Computed values

Crystal	Space group	Case	Method	Reflectance at 589 nm [%]	Refractive index at 589 nm	Extinction coefficient at 589 nm	Refractive index at 193 nm	Extinction coefficient at 193 nm
cubic NbCo₂Pb	Fm-3m	on the lattice of NbCo2Sn	DFT (r2SCAN)	58.79	5.876	3.122	1.768	2.519